DFT results

According to r2SCAN ΔSCF on r2SCAN+rVV10 geometries, a surface Zr atom (bonded to 6 O, and to Cl of the adsorbate; 1.3 Å below the adsorbate-free surface's top heavy atom; one of 4 alike) beside reacted GeCl4 (split into Cl3Ge (on O and Zr) and Cl (on Zr)) on clean m-ZrO2(-111) (coverage = 0.75/nm2) (remark: its lab check passed, but had no case like this; its calibration, in a metal, may not carry over; other products may be lower; less sure for a transition metal in a compound) has a core-level Zr 3d5/2 binding energy (from the vacuum level of the adsorbate-free surface, calibrated to one measured line) of 186.79 eV.